ferroelectric orthorhombic (Pca2_1) HfO₂(001) sandwiched between short-circuited Co-terminated CoSi₂(001) electrodes, 8 cation planes thick, fluorite-type CoSi2 strained to fit the film, abrupt single-domain model, polarization counted from cubic fluorite / RPBE on r2SCAN+rVV10 geometries (remark: not checked against measurements; the electrode is strained by up to 5.6%) / electric field across the film thickness (negative when opposing the polarisation) 8.9 MV/cm
wurtzite-type Al₀.₆₇Sc₀.₃₃N(0001) capacitor with Ti-terminated TiN(111) electrodes at zero bias, 8 cation planes thick, ordered alloy with zigzag chains of the rarer cation, rock-salt TiN strained to fit the film, abrupt single-domain model, with 1/3 N removed and 1/3 O added for each outermost cation at its top interface, polarized away from the top interface / TASK on r2SCAN+rVV10 geometries (remark: not checked against measurements; the electrode is strained by up to 5.6%) / electric field across the film thickness (negative when opposing the polarisation) 8.5 MV/cm
short-circuited Mo(110)/wurtzite Al₀.₆₇Sc₀.₃₃N(0001)/Mo(110) capacitor, 8 cation planes thick, ordered alloy with zigzag chains of the rarer cation, bcc Mo strained to fit the film, abrupt single-domain model, with W in place of the metal of the electrode's first plane at its top interface, polarized toward the top interface / LDA on r2SCAN+rVV10 geometries (remark: not checked against measurements) / electric field across the film thickness (negative when opposing the polarisation) 2.1 MV/cm
a shorted capacitor of polar (Pca21) Hf0.5Zr0.5O2 (111) between Ru(0001) electrodes, 6 cation planes thick, ordered alloy, hcp Ru strained to fit the film, abrupt single-domain model, polarization counted from cubic fluorite, with Ge in place of all the outermost cations at its top interface, polarized away from the top interface / PBEsol on r2SCAN+rVV10 geometries (remark: not checked against measurements) / electric field across the film thickness (negative when opposing the polarisation) -2.5 MV/cm
shorted FeCAP made of (001)-oriented Pca21 ZrO₂ and (111)-oriented, carbon-terminated TaC electrodes, 8 cation planes thick, rock-salt TaC strained to fit the film, abrupt single-domain model, polarization counted from cubic fluorite / PBEsol on r2SCAN+rVV10 geometries (remark: not checked against measurements; an electrode reconstructed) / electric field across the film thickness (negative when opposing the polarisation) 2.0 MV/cm
ferroelectric Pca2_1 Hf₀.₅Zr₀.₅O₂(001) film sandwiched between W(110) electrodes under short-circuit conditions, 8 cation planes thick, ordered alloy, bcc W strained to fit the film, abrupt single-domain model, polarization counted from cubic fluorite, with Mo in place of the metal of the electrode's first plane at its top interface, polarized away from the top interface / TASK on r2SCAN+rVV10 geometries (remark: not checked against measurements) / electric field across the film thickness (negative when opposing the polarisation) 2.6 MV/cm
ferroelectric Pca2_1 Hf₀.₅Zr₀.₅O₂(001) film sandwiched between Mo(110) electrodes under short-circuit conditions, 8 cation planes thick, ordered alloy, bcc Mo strained to fit the film, abrupt single-domain model, polarization counted from cubic fluorite, with Sc in place of all the outermost cations and 1/2 O removed for each outermost cation at its top interface, polarized away from the top interface / r2SCAN+rVV10 (remark: not checked against measurements) / electric field across the film thickness (negative when opposing the polarisation) -6.0 MV/cm
wurtzite-type Al₀.₈₆Sc₀.₁₄N(0001) capacitor with Nb-terminated NbN(111) electrodes at zero bias, 8 cation planes thick, ordered alloy with zigzag chains of the rarer cation, rock-salt NbN strained to fit the film, abrupt single-domain model / LDA on r2SCAN+rVV10 geometries (remark: not checked against measurements) / electric field across the film thickness (negative when opposing the polarisation) 5.0 MV/cm
wurtzite-type AlN(0001) capacitor with Ti-terminated TiN(111) electrodes at zero bias, 8 cation planes thick, rock-salt TiN strained to fit the film, abrupt single-domain model, with 1/3 N removed for each outermost cation at its top interface, polarized away from the top interface / LDA on r2SCAN+rVV10 geometries (remark: not checked against measurements) / electric field across the film thickness (negative when opposing the polarisation) 7.0 MV/cm
shorted MIM structure with rhodium-terminated RhAl(001) plates and a (001)-oriented P4mm PbZr₀.₅Ti₀.₅O₃ insulator, 17 cation planes thick, ending in PbO, ordered alloy, CsCl-type RhAl strained to fit the film, abrupt single-domain model / PBEsol on r2SCAN+rVV10 geometries (remark: not checked against measurements; the electrode is strained by up to 5.2%) / electric field across the film thickness (negative when opposing the polarisation) -1.4 MV/cm
a shorted capacitor of tetragonal (P4mm) KNbO3 (001) between Ag(001) electrodes, 17 cation planes thick, ending in NbO2, fcc Ag strained to fit the film, started as one domain, polarity named as it started / PBEsol on r2SCAN+rVV10 geometries (remark: not checked against measurements; the film split into two opposed domains, so its polarization and field are only means; sensitive to the k-mesh; carriers spilled into the film in r2SCAN+rVV10, so barriers and fields reflect a pinned band edge, not the interface; rough, as the potential in the film isn't linear) / electric field across the film thickness (negative when opposing the polarisation) 0.1 MV/cm
a shorted capacitor of wurtzite Al0.67Sc0.33N (0001) between Pt(111) electrodes, 8 cation planes thick, ordered alloy with zigzag chains of the rarer cation, fcc Pt strained to fit the film, abrupt single-domain model, with W in place of the metal of the electrode's first plane at its top interface, polarized toward the top interface / LDA on r2SCAN+rVV10 geometries (remark: not checked against measurements; an electrode reconstructed) / electric field across the film thickness (negative when opposing the polarisation) -1.5 MV/cm
wurtzite-type Al₀.₈₆Sc₀.₁₄N(0001) capacitor with N-terminated VN(111) electrodes at zero bias, 8 cation planes thick, ordered alloy with zigzag chains of the rarer cation, rock-salt VN strained to fit the film, abrupt single-domain model / LDA on r2SCAN+rVV10 geometries (remark: not checked against measurements; an electrode reconstructed) / electric field across the film thickness (negative when opposing the polarisation) 0.8 MV/cm
a shorted capacitor of tetragonal (P42/nmc) Hf0.5Zr0.5O2 (100) between RuAl(110) electrodes, 8 cation planes thick, ordered alloy, clamped to the polar phase's lattice, pseudocubic indices, fourfold axis in the plane along the polar phase's long axis, CsCl-type RuAl strained to fit the film, abrupt single-domain model / r2SCAN+rVV10 (remark: not checked against measurements) / magnitude of the normal component of the electric field within the film 0.1 MV/cm
wurtzite-type Ga₀.₆₇Sc₀.₃₃N(0001) capacitor with Al-terminated RhAl(001) electrodes at zero bias, 8 cation planes thick, ordered alloy with zigzag chains of the rarer cation, CsCl-type RhAl strained to fit the film, abrupt single-domain model / r2SCAN+rVV10 (remark: not checked against measurements) / electric field across the film thickness (negative when opposing the polarisation) 6.9 MV/cm
shorted FeCAP made of (001)-oriented Pca21 Hf₀.₅Zr₀.₅O₂ and (111)-oriented, titanium-terminated TiN electrodes, 8 cation planes thick, ordered alloy, rock-salt TiN strained to fit the film, abrupt single-domain model, polarization counted from cubic fluorite, with Sc in place of all the outermost cations and 1/2 O removed for each outermost cation at its top interface, polarized toward the top interface / r2SCAN+rVV10 (remark: not checked against measurements; the film became distorted at an interface) / electric field across the film thickness (negative when opposing the polarisation) -2.8 MV/cm